First-principles data

At the rev-vdW-DF2 level, CH3C(CH3)N adsorbed on the Al/Cu-terminated (101) surface of θ-CuAl2 (remark: this method missed its lab check) shows a formation energy (against CH4(g), NH3(g) and H2(g)) of 1.87 eV. According to r2SCAN+rVV10//rev-vdW-DF2, the CCCHCHCCHCHCH ring adsorbed on Rh(100) (remark: the same calculation in rev-vdW-DF2 missed its lab check) has a formation energy (against CH4(g) and H2(g)) of 8.87 eV. According to r2SCAN+rVV10//rev-vdW-DF2, atomic H coadsorbed with a pre-existing CH3 adlayer (8.6 nm⁻²) on Al-terminated Al3Ti(110) (A = 1.4 nm²) (remark: the same calculation in rev-vdW-DF2 missed its lab check on clean surfaces; the surface itself rearranges; the layer rearranges into a lower form than its reference; the layer is metastable) has a formation energy (against H2(g)) of -0.37 eV and a change in adsorption energy from the clean surface (positive if weaker) of -0.19 eV. According to optB88-vdW//rev-vdW-DF2, SiH2CH3 adsorbed on Ru/Si-terminated CsCl-type RuSi(110) precovered with 3.1 PF3 per nm² (0.97 nm² cell) (remark: the same calculation in rev-vdW-DF2 missed its lab check on clean surfaces) has a formation energy (against CH4(g), SiH4(g) and H2(g)) of -0.94 eV and a change in adsorption energy from the clean surface (positive if weaker) of 0.11 eV. According to DD-PBE0, interstitial chlorine in amorphous indium gallium zinc oxide (In:Ga:Zn = 2:1:2) (at a site where it rests at charge -1 as a chloride ion, with Cl bonded to Zn at 2.57 Å, Ga at 2.60 Å, Zn at 2.63 Å, In at 2.66 Å, In at 2.98 Å, Fermi level at the conduction band minimum, against ½Cl2) (remark: a learned potential made the glass; not checked against measurements; one site in one model) has a formation energy (charge -1) of -0.80 eV. At the HSE06 hybrid DFT level, O interstitial near the m-HfO2(001)/a-SiO2 interface (5.1 Å into the monoclinic HfO2 from interface 2, bonded to 3 Hf + 1 O at charge +2, bonded to 3 Hf at charge -2, Fermi level at the VBM of monoclinic HfO2, against O2 molecules) (remark: one site in one model; not checked against measurements) shows a formation energy (charge +1) of 0.73 eV. According to HISS, interstitial H near the interface of Al2O3 on Al0.25Ga0.75N(0001) (5.0 Å into the Al0.25Ga0.75N from interface 2, the N face, (000-1), of Al0.25Ga0.75N against Al2O3, bonded to 1 N at charge +1, bonded to 1 Al + 2 Ga at charge -1, Fermi level at the VBM of Al0.25Ga0.75N, against H2 molecules) (remark: one site in one model; not checked against measurements) has a formation energy (charge +1) of -1.37 eV, a formation energy (charge 0) of 3.11 eV and a formation energy (charge -1) of 5.59 eV. According to HISS, Al-site In near the a-Al2O3/a-InGa3Zn2O8 interface (4.8 Å into the amorphous Al2O3 from interface 2, at a site bonded to 5 O, Fermi level at the VBM of amorphous InGa3Zn2O8, against tetragonal In and fcc Al) (remark: one site in one model; a hybrid's energy for a metal is a doubtful reference; not checked against measurements) has a formation energy (charge 0) of 3.71 eV. At the HISS level, O interstitial near the amorphous Al2O3/amorphous InGaZnO4 interface (6.0 Å into the amorphous InGaZnO4 from interface 2, bonded to 2 O at charge +2, bonded to 1 Ga + 3 In + 1 Zn at charge -2, Fermi level at the VBM of amorphous InGaZnO4, against O2 molecules) (remark: one site in one model; not converged with the cell's size; not checked against measurements) shows a formation energy (charge +1) of -0.46 eV. According to HSE06 hybrid DFT, O interstitial near the amorphous HfO2/amorphous In2O3 interface (on the amorphous HfO2 side of interface 1 at 2.5 Å, 2 Hf + 1 O neighbours in the +2 state and 3 Hf in the -2 state, Fermi level at the valence-band maximum of amorphous In2O3, isolated O2 molecules as reservoir) (remark: one site in one model; the defect moves or rebonds away from this site; not checked against measurements) has a formation energy (charge -1) of 2.62 eV. At the HSE06 hybrid DFT level, O_i close to the Ge(001)–Al2O3 boundary (0.5 Å into the Ge from interface 2, the lower (001) face of Ge against Al2O3, bonded to 3 Ge at charge 0, bonded to 1 Al + 2 Ge at charge -2, Fermi level at the VBM of Ge, against O2 molecules) (remark: one site in one model; includes a wider rearrangement of the stack; the defect moves or rebonds away from this site; not converged with the cell's size; not checked against measurements) shows a formation energy (charge -1) of -0.96 eV. At the HISS level, an As vacancy near the As-terminated In0.5Ga0.5As(001)/Al2O3 interface (9.7 Å into the In0.5Ga0.5As from interface 1, the upper As-terminated (001) face of In0.5Ga0.5As against Al2O3, at a site bonded to 2 Ga + 2 In, Fermi level at the VBM of In0.5Ga0.5As, against grey As) (remark: one site in one model; not converged with the cell's size; not checked against measurements) shows a formation energy (charge -1) of 4.22 eV. At the HISS level, C interstitial defect in the vicinity of the nitrided SiO2/4H-SiC{0001} polar-face interface (0.6 Å into the amorphous SiO2 from interface 2, the C face, (000-1), of 4H-SiC against nitrided SiO2, bonded to 1 C + 1 O at charge +2, bonded to 1 C + 1 O + 1 Si at charge -2, Fermi level at the VBM of 4H-SiC, against graphite) (remark: one site in one model; includes a wider rearrangement of the stack; not checked against measurements) shows a formation energy (charge +1) of 2.24 eV and a formation energy (charge 0) of 2.30 eV. At the RPBE//rev-vdW-DF2 level, AlH(CH3) on the Al/Sc-terminated (111) surface of Al3Sc at an initial Cl coverage of 8.6 atoms nm⁻² (A = 1.16 nm²) (remark: the same calculation in rev-vdW-DF2 missed its lab check on clean surfaces; an adsorbed state may be short-lived) shows a formation energy (against Al(s) and CH4(g)) of 0.36 eV. According to rev-vdW-DF2, CH2 adsorbed on Mo(110) with a precoverage of 4.5 N(CH3)2 nm⁻² (A = 1.12 nm²) (remark: this method missed its lab check on clean surfaces; the layer rearranges into a higher form than its reference, and a lower one may exist) has a formation energy (against CH4(g) and H2(g)) of 0.52 eV and a change in adsorption energy from the clean surface (positive if weaker) of 0.28 eV. At the r2SCAN+rVV10//rev-vdW-DF2 level, Mo(PF3)/MoSi2(110) (tetragonal phase, Mo/Si-terminated) (remark: the same calculation in rev-vdW-DF2 missed its lab check; a ligand is bound by another atom than usual) shows a formation energy (against Mo(s), HF(g), PH3(g) and H2(g)) of -1.48 eV. According to optB88-vdW//rev-vdW-DF2, cyclo[C(CH2CH3)(SiI)CHCHCHCH] adsorbate on Ni/Si-terminated NiSi(010), Miller indices for b < a < c (remark: the same calculation in rev-vdW-DF2 missed its lab check; some starts fell apart, so it may be short-lived) has a formation energy (against CH4(g), SiH4(g), HI(g) and H2(g)) of 3.78 eV. According to r2SCAN meta-GGA, an In vacancy near the In-terminated InAs(001)/HfO2 interface (0.2 Å into the InAs from interface 2, the lower cation-terminated (001) face of InAs against HfO2, at a site bonded to 2 As + 3 O, Fermi level at the VBM of InAs, against tetragonal In) (remark: one site in one model; includes a wider rearrangement of the stack; the carrier is trapped on other atoms nearby; the defect moves or rebonds away from this site; not converged with the cell's size; not checked against measurements) has a formation energy (charge 0) of 3.03 eV. At the RPBE//rev-vdW-DF2 level, atomic O adsorbed on Ru(10-15) precovered with 0.6 cymene per nm² (1.69 nm² cell, cymene: p-cymene) (remark: the same calculation in rev-vdW-DF2 missed its lab check on clean surfaces; the search may have missed a lower arrangement of the layer) shows a formation energy (against H2O(g) and H2(g)) of -0.54 eV. At the rev-vdW-DF2 level, atomic H coadsorbed with a pre-existing C adlayer (11.1 atoms nm⁻²) on Si-terminated Mo3Si(110) (A = 1.35 nm²) (remark: this method missed its lab check on clean surfaces; the surface itself rearranges; the layer rearranges into a lower form than its reference; may include a further rebuilding of the surface) shows a formation energy (against H2(g)) of -0.37 eV and a change in adsorption energy from the clean surface (positive if weaker) of -0.28 eV. According to RPBE//rev-vdW-DF2, HfCp2N adsorbed on Hf/N-terminated HfN(100) (remark: the same calculation in rev-vdW-DF2 missed its lab check; an adsorbate's ring lies on the surface, and has nearly left its metal) has a formation energy (against Hf(s), CH4(g), NH3(g) and H2(g)) of 11.36 eV. At the r2SCAN meta-GGA level, H_i near the HfO2/GaAs(110) interface (1.9 Å into the GaAs from interface 2, the lower (110) face of GaAs against HfO2, bonded to 1 As + 1 Ga at charge +1, bonded to 1 Ga at charge -1, Fermi level at the VBM of GaAs, against H2 molecules) (remark: one site in one model; includes a wider rearrangement of the stack; not converged with the cell's size; not checked against measurements) shows a formation energy (charge -1) of 1.46 eV. At the optB88-vdW//rev-vdW-DF2 level, NH adsorbed on the (100) facet of NiAl with Al as the terminating layer (remark: the same calculation in rev-vdW-DF2 missed its lab check) shows a formation energy (against NH3(g) and H2(g)) of -1.09 eV. According to HISS, an O vacancy near the interface of HfO2/SiO2 on Si(001) (2.8 Å into the amorphous HfO2 from interface 3, the second interface of SiO2 with HfO2, at a site bonded to 4 Hf, Fermi level at the VBM of Si, against O2 molecules) (remark: one site in one model; the defect moves or rebonds away from this site; a lower structure may be missing; not checked against measurements) has a formation energy (charge +2) of 4.83 eV.